Calculated properties

1. indium gallium zinc oxide (space group P2/m), O–O complex (Oᵢ–Oᵢ), no cation disorder, net spin moment per supercell 1 μB in charge state +1 and 0 μB in charge state 0: HSE06 hybrid DFT (remark: one charge is never the lowest (negative U); the pair isn't bound at some charges; one vibration describes it poorly; such values missed their lab check) effective harmonic phonon energy of the q = +1 potential energy curve in the +1/0 configuration coordinate diagram 21 meV, dimensionless Huang–Rhys coupling constant S for the defect relaxing in charge state 0 from its charge +1 geometry 48, effective harmonic phonon energy of the q = 0 potential energy curve in the +1/0 configuration coordinate diagram 34 meV, PL band width W(0 K) for electron capture by the +1 state 0.41 eV
2. gallium(III) nitride, B–Be complex (B_Ga–Be_Ga), net spin moment: 1 μB for charge 0, 0 μB for charge -1: HISS (remark: the pair isn't bound at some charges; such values missed their lab check) effective harmonic phonon energy of the q = 0 potential energy curve in the 0/-1 configuration coordinate diagram 42 meV, structural relaxation energy of the q = -1 state from the atomic positions of the q = 0 state 1.07 eV, dimensionless Huang–Rhys coupling constant S for the defect relaxing in charge state -1 from its charge 0 geometry 26, effective harmonic phonon energy of the q = -1 potential energy curve in the 0/-1 configuration coordinate diagram 38 meV, PL band width W(0 K) for electron capture by the 0 state 0.45 eV
3. anatase titania, vanadium dopant on a Ti site, net spin moment: 1 μB for charge +2, 0 μB for charge +1: r2SCAN meta-GGA (remark: the same atoms are lower as another defect; one charge would lose its carrier to a band; such values missed their lab check) effective harmonic phonon energy of the q = +2 potential energy curve in the +2/+1 configuration coordinate diagram 34 meV, structural relaxation energy of the q = +1 state from the atomic positions of the q = +2 state 1.11 eV, dimensionless Huang–Rhys coupling constant S for the defect relaxing in charge state +1 from its charge +2 geometry 22, effective harmonic phonon energy of the q = +1 potential energy curve in the +2/+1 configuration coordinate diagram 44 meV, PL band width W(0 K) for electron capture by the +2 state 0.60 eV
4. zincblende SiGe, B–vacancy complex (B_Ge–V_Ge), alloy with ordered site occupancy, spin-only moment 1 μ_B at charge state 0, 0 μ_B at charge state -1: r2SCAN meta-GGA (remark: the same atoms are lower as another defect; the spin is unsure; a lower electronic state was found; such values missed their lab check) effective harmonic phonon energy of the q = 0 potential energy curve in the 0/-1 configuration coordinate diagram 14 meV, structural relaxation energy of the q = -1 state from the atomic positions of the q = 0 state 0.21 eV, dimensionless Huang–Rhys coupling constant S for the defect relaxing in charge state -1 from its charge 0 geometry 20, effective harmonic phonon energy of the q = -1 potential energy curve in the 0/-1 configuration coordinate diagram 10 meV, PL band width W(0 K) for electron capture by the 0 state 0.09 eV
5. elemental silicon, Ge–Zn complex (Ge_Si–Zn_Si), net spin moment: 2 μB for charge 0, 1 μB for charge -1: DD-r2SCAN (remark: the spin is unsure; such values missed their lab check) effective harmonic phonon energy of the q = 0 potential energy curve in the 0/-1 configuration coordinate diagram 23 meV, structural relaxation energy of the q = -1 state from the atomic positions of the q = 0 state 0.11 eV, dimensionless Huang–Rhys coupling constant S for the defect relaxing in charge state -1 from its charge 0 geometry 4.2, effective harmonic phonon energy of the q = -1 potential energy curve in the 0/-1 configuration coordinate diagram 26 meV, PL band width W(0 K) for electron capture by the 0 state 0.10 eV